We ran r2SCAN+rVV10//rev-vdW-DF2 on the reaction Ir(cod)(Cp)* → Ir(cod)* + (Cp)* on Ir(211) precovered with 7.7 NH per nm² (1.82 nm² cell, cod: 1,5-cyclooctadiene) (remark: the same calculation in rev-vdW-DF2 missed its lab check on clean surfaces' barriers; a lower path may have been missed; DFT didn't follow the whole path) and found that its E_TS − E(gas-phase reactant) is 0.55 eV.

When Co on La's site in hexagonal La2O3 [P-3m1] (charge 0, spin 2, about Cs symmetry, nucleus: La with 7 O at 2.36 to 2.73 Å, 3.9 Å from the atom with the most spin, mean of 2 alike) is calculated with DD-PBE0 on HSE06 geometries (remark: hardly checked against measurements for such a metal; the isotropic part lacks core polarization), the isotropic hyperfine constant a_iso of ¹³⁹La is 3.63 MHz and the lanthanum-139 axial hyperfine parameter b (with A∥ = a + 2b) is 0.81 MHz.

When Ga on C's site in 4H-SiC [P63mc] (4H polytype, hexagonal (h) C site, neutral, 1 unpaired electron, 1e20 defects/cm³) is calculated with r2SCAN + T-matrix and Boltzmann transport (remark: this method missed its lab check; leaves out scattering by the defect's spin or reorientation; rough, as its electronic state depends on the k-points), the mean phonon relaxation rate due to defect scattering at 2 THz is 2.4 ns⁻¹, the mean phonon relaxation rate due to defect scattering at 3 THz is 22 ns⁻¹, the mean phonon relaxation rate due to defect scattering at 4 THz is 270 ns⁻¹, the mean phonon relaxation rate due to defect scattering at 6 THz is 230 ns⁻¹, the mean phonon relaxation rate due to defect scattering at 8 THz is 200 ns⁻¹ and the mean phonon relaxation rate due to defect scattering at 12 THz is 140 ns⁻¹.

When an O atom (bonded to 2 Ga and 1 Zn; 3.84 Å from the defect) at an O vacancy (charge 0; the missing O was bonded to 1 In and 2 Ga; nearest metals Ga at 1.8 Å, In at 1.8 Å, Ga at 2.8 Å, Ga at 3.3 Å and Zn at 3.3 Å) in amorphous multicomponent oxide with In, Ga and Zn cations in a mole ratio of 1:3:2 is calculated with r2SCAN (remark: such values missed their lab check; a learned potential made the glass), the NQCC C_Q for ¹⁷O is 5.28 MHz and the quadrupole asymmetry parameter η is 0.19.